Calculations on ZrSi7C8 (space group Pm) with PET-OMAD-S (machine-learned potential) yield an arithmetic mean of the Voigt and Reuss shear moduli of 117.5 GPa, a Young's modulus (Voigt–Reuss–Hill average) of 294.0 GPa, a ν_VRH of 0.251, a polycrystalline longitudinal sound velocity of 9.899 km/s, a transverse acoustic velocity v_T in polycrystalline form of 5.709 km/s and a Debye temperature Θ_D from the average sound velocity of 847.3 K.
With MACE-MPA-0 (machine-learned potential), we obtain for ordered HfS1.5Se0.5 (space group #44) an arithmetic mean of the Voigt and Reuss shear moduli of 24.24 GPa, a Young's modulus (Voigt–Reuss–Hill average) of 59.77 GPa, a ν_VRH of 0.233, a polycrystalline longitudinal sound velocity of 3.375 km/s, a transverse acoustic velocity v_T in polycrystalline form of 1.992 km/s and a Debye temperature Θ_D from the average sound velocity of 227.5 K.
With PET-OMAD-S+D3(BJ) (machine-learned potential), we obtain for ordered InP0.8As0.2 (space group #82) an arithmetic mean of the Voigt and Reuss shear moduli of 30.14 GPa, a Young's modulus (Voigt–Reuss–Hill average) of 78.58 GPa, an elastic stiffness coefficient c11 of 99.71 GPa, an elastic stiffness coefficient c12 of 45.89 GPa, an elastic stiffness coefficient c13 of 54.27 GPa and an elastic stiffness coefficient c33 of 91.69 GPa.
Calculations on SnSi5 (space group P3m1) with r2SCAN yield an arithmetic mean of the Voigt and Reuss shear moduli of 57.05 GPa, a Young's modulus (Voigt–Reuss–Hill average) of 139.2 GPa, an elastic stiffness coefficient c11 of 163.8 GPa, an elastic stiffness coefficient c12 of 44.21 GPa and an elastic stiffness coefficient c13 of 36.87 GPa.
Calculations on Cs2CdHgCl6 (space group Fm-3m) with PET-MAD-S 1.6 (machine-learned potential) yield an arithmetic mean of the Voigt and Reuss shear moduli of 12.11 GPa, a Young's modulus (Voigt–Reuss–Hill average) of 32.39 GPa, an elastic stiffness coefficient c11 of 46.76 GPa, an elastic stiffness coefficient c12 of 26.24 GPa and an elastic stiffness coefficient c44 of 13.53 GPa.
Calculations on Nb1 V1 W2 (space group #12) with SevenNet-l3i5 (machine-learned potential) yield an arithmetic mean of the Voigt and Reuss shear moduli of 55.48 GPa, a Young's modulus (Voigt–Reuss–Hill average) of 155.1 GPa, a frequency of the highest optical mode at Γ in the computed cell of 239.3 cm⁻¹, a ΔE relative to the P2/m ordered structure (50% unlike pairs) of -14.67 meV atom⁻¹, a ν_VRH of 0.397 and a polycrystalline longitudinal sound velocity of 4.942 km/s.
With PET-MAD-S 1.6 (machine-learned potential), we obtain for CsCl-type LaZn an arithmetic mean of the Voigt and Reuss shear moduli of 14.91 GPa, a Young's modulus (Voigt–Reuss–Hill average) of 40.10 GPa, an elastic stiffness coefficient c11 of 54.36 GPa, an elastic stiffness coefficient c12 of 37.39 GPa, an elastic stiffness coefficient c44 of 21.74 GPa and a ν_VRH of 0.345.
With MACE-MPA-0 (machine-learned potential), we obtain for ordered PtNiGe0.5Si1.5 (space group #6) an arithmetic mean of the Voigt and Reuss shear moduli of 66.40 GPa and a Young's modulus (Voigt–Reuss–Hill average) of 174.6 GPa.
Calculations on Ag1 Na3 O3 (space group #136) with SevenNet-l3i5 (machine-learned potential) yield an arithmetic mean of the Voigt and Reuss shear moduli of 11.31 GPa, a Young's modulus (Voigt–Reuss–Hill average) of 30.95 GPa, an elastic stiffness coefficient c11 of 40.59 GPa, an elastic stiffness coefficient c12 of 36.15 GPa, an elastic stiffness coefficient c13 of 32.18 GPa and an elastic stiffness coefficient c33 of 81.54 GPa.
Calculations on ordered In0.5Ga0.5N (space group #115) with PBEsol yield an arithmetic mean of the Voigt and Reuss shear moduli of 73.93 GPa, a Young's modulus (Voigt–Reuss–Hill average) of 192.0 GPa, an elastic stiffness coefficient c11 of 282.5 GPa, an elastic stiffness coefficient c12 of 60.42 GPa and an elastic stiffness coefficient c13 of 130.3 GPa.
Calculations on ordered HgS0.5Se0.5 (space group #156) with PBEsol yield an arithmetic mean of the Voigt and Reuss shear moduli of 14.60 GPa, a Young's modulus (Voigt–Reuss–Hill average) of 40.23 GPa, an elastic stiffness coefficient c11 of 75.32 GPa, an elastic stiffness coefficient c12 of 47.80 GPa, an elastic stiffness coefficient c13 of 39.63 GPa and an elastic stiffness coefficient c33 of 87.86 GPa.
With MACE-MPA-0 (machine-learned potential), we obtain for Na2TaNbO6 (space group P4/m) an arithmetic mean of the Voigt and Reuss shear moduli of 100.6 GPa, a Young's modulus (Voigt–Reuss–Hill average) of 240.6 GPa, an elastic stiffness coefficient c11 of 213.2 GPa, an elastic stiffness coefficient c12 of 68.98 GPa, an elastic stiffness coefficient c13 of 64.78 GPa and an elastic stiffness coefficient c33 of 405.5 GPa.
Calculations on CsRbCl2 (space group P-3m1) with PBEsol yield an arithmetic mean of the Voigt and Reuss shear moduli of 6.89 GPa, a Young's modulus (Voigt–Reuss–Hill average) of 17.98 GPa, an elastic stiffness coefficient c11 of 20.78 GPa, an elastic stiffness coefficient c12 of 11.97 GPa and an elastic stiffness coefficient c13 of 10.78 GPa.
Calculations on C2 Hf1 Si1 (space group #160) with SevenNet-l3i5 (machine-learned potential) (remark: doubtful: the cell is unstable against strain in DFT) yield an arithmetic mean of the Voigt and Reuss shear moduli of 59.90 GPa, a Young's modulus (Voigt–Reuss–Hill average) of 160.4 GPa, an elastic stiffness coefficient c11 of 282.4 GPa, an elastic stiffness coefficient c12 of 116.7 GPa, an elastic stiffness coefficient c13 of 98.22 GPa and an elastic stiffness coefficient c33 of 305.4 GPa.
With PET-OMat-S (machine-learned potential), we obtain for As2 In3 P1 (space group #44) an arithmetic mean of the Voigt and Reuss shear moduli of 27.67 GPa and a Young's modulus (Voigt–Reuss–Hill average) of 70.30 GPa.
With PET-OMAD-S (machine-learned potential), we obtain for YScAuGa (space group P-43m) an arithmetic mean of the Voigt and Reuss shear moduli of 27.65 GPa, a Young's modulus (Voigt–Reuss–Hill average) of 74.70 GPa, a frequency of the highest optical mode at Γ in the computed cell of 212.3 cm⁻¹, a ΔE vs. F-43m order of -2.548 meV atom⁻¹, a ν_VRH of 0.351 and a polycrystalline longitudinal sound velocity of 3.844 km/s.
With MACE-MPA-0 (machine-learned potential), we obtain for Lu1 Nb1 O8 Si2 (space group #119) an arithmetic mean of the Voigt and Reuss shear moduli of 88.51 GPa, a Young's modulus (Voigt–Reuss–Hill average) of 231.2 GPa, an elastic stiffness coefficient c11 of 356.2 GPa, an elastic stiffness coefficient c12 of 63.92 GPa, an elastic stiffness coefficient c13 of 131.7 GPa and an elastic stiffness coefficient c33 of 450.2 GPa.
Calculations on C4 Ta3 Zr1 (space group #12) with PET-OMat-S (machine-learned potential) yield an arithmetic mean of the Voigt and Reuss shear moduli of 185.3 GPa, a Young's modulus (Voigt–Reuss–Hill average) of 457.3 GPa, a ν_VRH of 0.234, a polycrystalline longitudinal sound velocity of 6.613 km/s, a transverse acoustic velocity v_T in polycrystalline form of 3.898 km/s and a Debye temperature Θ_D from the average sound velocity of 568.0 K.
Calculations on ZrTaCSi (space group R3m) with SevenNet-l3i5 (machine-learned potential) yield an arithmetic mean of the Voigt and Reuss shear moduli of 80.62 GPa, a Young's modulus (Voigt–Reuss–Hill average) of 209.4 GPa, an elastic stiffness coefficient c11 of 273.8 GPa, an elastic stiffness coefficient c12 of 100.8 GPa, an elastic stiffness coefficient c13 of 134.7 GPa and an elastic stiffness coefficient c33 of 275.0 GPa.
With SevenNet-0 (machine-learned potential), we obtain for O4 Si1 Ti1 (space group #65) an arithmetic mean of the Voigt and Reuss shear moduli of 136.3 GPa, a Young's modulus (Voigt–Reuss–Hill average) of 343.7 GPa, a ν_VRH of 0.261, a polycrystalline longitudinal sound velocity of 10.07 km/s, a transverse acoustic velocity v_T in polycrystalline form of 5.728 km/s and a Debye temperature Θ_D from the average sound velocity of 900.7 K.
With EAM (force field), we obtain for Au1 Co1 Fe1 Pd1 (space group #47) an arithmetic mean of the Voigt and Reuss shear moduli of 52.07 GPa, a Young's modulus (Voigt–Reuss–Hill average) of 142.1 GPa, a ν_VRH of 0.364, a polycrystalline longitudinal sound velocity of 4.381 km/s, a transverse acoustic velocity v_T in polycrystalline form of 2.024 km/s and a Debye temperature Θ_D from the average sound velocity of 284.0 K.
Calculations on fcc Fe (space group Fm-3m) with PET-OMat-S (machine-learned potential) (remark: not the ground state) yield an arithmetic mean of the Voigt and Reuss shear moduli of 99.36 GPa, a Young's modulus (Voigt–Reuss–Hill average) of 227.0 GPa, an E − E_hcp of 41.81 meV atom⁻¹, a ν_VRH of 0.142, a polycrystalline longitudinal sound velocity of 5.152 km/s and a transverse acoustic velocity v_T in polycrystalline form of 3.327 km/s. When Fe (Fm-3m) is measured, the Young's modulus is 120 GPa (austenite (fcc), 1185 K, dynamic technique). When Fe (Im-3m) is measured, the longitudinal speed of sound is 5940 m/s (298 K) and the transverse speed of sound is 3.26 km/s. When Fe (α bcc, Im-3m) is measured, the shear modulus is 82 GPa. When Fe (α) is measured, the Poisson's ratio is 0.29 (298 K, isotropic solid).
Calculations on Ga6 N5 P1 (space group #156) with PET-OMat-S (machine-learned potential) yield an arithmetic mean of the Voigt and Reuss shear moduli of 81.93 GPa, a Young's modulus (Voigt–Reuss–Hill average) of 204.4 GPa, an elastic stiffness coefficient c11 of 241.0 GPa, an elastic stiffness coefficient c12 of 81.38 GPa, an elastic stiffness coefficient c13 of 69.18 GPa and an elastic stiffness coefficient c33 of 297.2 GPa.
With MACE-MPA-0 (machine-learned potential), we obtain for RhRuZn2 (space group Fm-3m) an arithmetic mean of the Voigt and Reuss shear moduli of 71.33 GPa, a Young's modulus (Voigt–Reuss–Hill average) of 184.6 GPa, an elastic stiffness coefficient c11 of 207.1 GPa, an elastic stiffness coefficient c12 of 120.7 GPa, an elastic stiffness coefficient c44 of 99.84 GPa and a ν_VRH of 0.294.
Calculations on ordered Cd0.75Zn0.25Te (space group #215) with PBEsol yield an arithmetic mean of the Voigt and Reuss shear moduli of 16.19 GPa, a Young's modulus (Voigt–Reuss–Hill average) of 43.22 GPa, an elastic stiffness coefficient c11 of 56.82 GPa, an elastic stiffness coefficient c12 of 36.96 GPa and an elastic stiffness coefficient c44 of 22.47 GPa.
Calculations on Mo1 Ta1 V4 (space group #216) with PET-OMAD-S (machine-learned potential) yield an arithmetic mean of the Voigt and Reuss shear moduli of 60.61 GPa, a Young's modulus (Voigt–Reuss–Hill average) of 164.6 GPa, an elastic stiffness coefficient c11 of 285.9 GPa, an elastic stiffness coefficient c12 of 147.4 GPa and an elastic stiffness coefficient c44 of 55.44 GPa.
Calculations on C1 N1 Nb1 Ta1 (space group #25) with PET-OMat-S (machine-learned potential) yield an arithmetic mean of the Voigt and Reuss shear moduli of 187.6 GPa, a Young's modulus (Voigt–Reuss–Hill average) of 466.2 GPa, a ν_VRH of 0.243, a polycrystalline longitudinal sound velocity of 7.086 km/s, a transverse acoustic velocity v_T in polycrystalline form of 4.131 km/s and a Debye temperature Θ_D from the average sound velocity of 607.5 K.
With PBE, we obtain for As1 Ba1 F1 Zn1 (space group #129) an arithmetic mean of the Voigt and Reuss shear moduli of 23.67 GPa, a Young's modulus (Voigt–Reuss–Hill average) of 61.17 GPa, an elastic stiffness coefficient c11 of 100.4 GPa, an elastic stiffness coefficient c12 of 23.16 GPa and an elastic stiffness coefficient c13 of 32.66 GPa.
With MACE-MPA-0 (machine-learned potential), we obtain for Bi1 Ga1 In2 O6 (space group #146) an arithmetic mean of the Voigt and Reuss shear moduli of 51.49 GPa, a Young's modulus (Voigt–Reuss–Hill average) of 136.6 GPa, an elastic stiffness coefficient c11 of 232.4 GPa, an elastic stiffness coefficient c12 of 127.0 GPa, an elastic stiffness coefficient c13 of 80.15 GPa and an elastic stiffness coefficient c33 of 170.0 GPa.
Calculations on B2SbAs (space group P-4m2) (on the lattice of B2SbP) with PET-OMat-S (machine-learned potential) yield an arithmetic mean of the Voigt and Reuss shear moduli of 103.8 GPa, a Young's modulus (Voigt–Reuss–Hill average) of 253.9 GPa, an elastic stiffness coefficient c11 of 302.8 GPa, an elastic stiffness coefficient c12 of 54.64 GPa, an elastic stiffness coefficient c13 of 100.2 GPa and an elastic stiffness coefficient c33 of 261.1 GPa.
With GFN1-xTB (tight binding), we obtain for Al1 Ga2 P3 (space group #156) an arithmetic mean of the Voigt and Reuss shear moduli of 37.64 GPa, a Young's modulus (Voigt–Reuss–Hill average) of 95.59 GPa, an elastic stiffness coefficient c11 of 126.4 GPa, an elastic stiffness coefficient c12 of 44.65 GPa, an elastic stiffness coefficient c13 of 37.26 GPa and an elastic stiffness coefficient c33 of 131.9 GPa.
Calculations on R8 Ge with PET-OMAD-S (machine-learned potential) yield an arithmetic mean of the Voigt and Reuss shear moduli of 36.78 GPa, a Young's modulus (Voigt–Reuss–Hill average) of 91.19 GPa, an energy relative to the lonsdaleite phase of 104.2 meV atom⁻¹, a ν_VRH of 0.240, a theoretical Vickers hardness (H_v, empirical model) of 5.553 GPa and a polycrystalline longitudinal sound velocity of 4.262 km/s. Measurements on Ge (Fd-3m) find a shear modulus of 54.6 GPa, a Young's modulus of 132 GPa, a Poisson's ratio of 0.28 and a longitudinal speed of sound of 5.18 km/s (293 K). Measurements on Ge (diamond, Fd-3m) find a Knoop hardness of 780 kgf/mm² (300 K).